Computed values

With rev-vdW-DF2//r2SCAN+rVV10, we obtain for the reaction H(g) → H(surface) on clean surface of amorphous InGaZnO₄ following hydrogen adsorption to a coverage of 3.4 atoms/nm² (surface unit cell of 1.16 nm²) (remark: not checked against measurements; a rebuilt layer, which a real surface needn't reach; one patch of a glass that a learned potential made) an average reaction energy from zero to this coverage of -3.27 eV. Calculations on the elementary step MoO(OH)Br₂* + * → MoO₂Br₂* + H* on Mo(110) with r2SCAN+rVV10//rev-vdW-DF2 (remark: the same calculation in rev-vdW-DF2 missed its lab check) yield an activation barrier relative to the adsorbed reactant of 0.53 eV. Calculations on the (Au(Si) + C(Si)) complex in diamond cubic Si (N↑ − N↓ equivalent to 1 μB at q = 0 and 2 μB at q = -1) with HSE06 + one-dimensional multiphonon theory (remark: the spin is unsure; from an extrapolated curve; other routes probably dominate; such values missed their lab check badly, and real capture can be far faster) yield a hole capture cross section by direct multiphonon emission at 300 K for the defect in charge state -1 of 1.9e-20 cm², a hole capture cross section by direct multiphonon emission at 150 K for the defect in charge state -1 of 1.3e-22 cm², a hole capture cross section by direct multiphonon emission at 450 K for the defect in charge state -1 of 4.9e-19 cm², a direct multiphonon hole capture coefficient at 300 K for the defect in charge state -1 of 2.9e-13 cm³/s and an Ea(σp) near 300 K, q = -1 before capture of 0.21 eV. Calculations on the reaction Ru(EtCp)* + H2 → RuH* + EtCpH on methylated amorphous SiO2 (a model of SiOCH), with 2.8 Si-CH3 and 1.4 OH per nm², carrying the product of O-H* + Ru(EtCp)2 → O-Ru(EtCp)* + EtCpH (1.45 nm² cell) with rev-vdW-DF2//r2SCAN+rVV10 (remark: not checked against measurements; a lower path may exist; a spin crossing wasn't calculated; one patch of a glass that a learned potential made; the precursor's own reaction is doubtful; the slab may have a lower form) yield a transition-state energy relative to the adsorbed state of 1.78 eV and a transition-state level, with the zero of energy at the separated reactants of 1.35 eV. Calculations on hcp Ru(11-20) with 7.5 C atoms per nm², deposited at random and annealed (mean of 2 samples, 80 Å² surface cell) with r2SCAN + Boltzmann transport (remark: this method missed its lab check) yield a surface diffuseness 1 − p (0 = fully specular) of 0.826, a surface-scattering contribution to the resistivity–thickness product per surface, thick-film limit, averaged over current directions of 6.36 μΩ cm nm, a (ρ_film − ρ0)·t/2 for a thick film with two identical surfaces, j ∥ [0001] of 3.59 μΩ cm nm and a (ρ_film − ρ0)·t/2 for a thick film with two identical surfaces, j ∥ [1-100] of 9.13 μΩ cm nm. Calculations on the reaction O-H* + SiMe3(OMe) → O-SiMe3* + MeOH (first ligand exchange) on hydroxylated monoclinic HfO2(-111), with 2.3 terminal OH and 2.3 bridging OH per nm² (1.31 nm² cell) with RPBE//r2SCAN+rVV10 (remark: r2SCAN+rVV10 missed its lab check on barriers; the barrier may be largely the molecule's release from another site; the saddle covers only part of the step) yield a forward reaction barrier from the adsorbed state of 1.14 eV, a ΔE‡ measured from the infinitely separated reactants of 1.45 eV, a barrier for the back reaction of the adsorbed products of 1.40 eV and an effective energy barrier including the desorption step (largest climb from any state to any later state) of 1.45 eV. With DFT-r2SCAN, we obtain for YCo2Si2 (space group I4/mmm) (r2SCAN structure) a resistivity–mean free path product for transport along a, constant-λ approximation of 18.4 ×10⁻¹⁶ Ω m², a ρ₀λ product along c (constant mean free path approximation) of 10.9 ×10⁻¹⁶ Ω m² and a ρλ product (constant mean free path, from the direction-averaged conductivity) of 14.9 ×10⁻¹⁶ Ω m².